Computed values

formula, theory, remark, "atomic adsorption energy with respect to the isolated atom, once incorporated into or reconstructing the surface [eV]"
isolated W atom on Cu(100) precovered with 1/4 monolayer of N, r²SCAN+rVV10, "this method missed its lab check on metal adatoms; the added element's arrangement is assumed; one such structure, met by chance", -6.816
a single W adatom on Au(111) under 3% of biaxial compression, r²SCAN+rVV10, "this method missed its lab check on metal adatoms; a lower site may have been missed; one such structure, met by chance", -5.214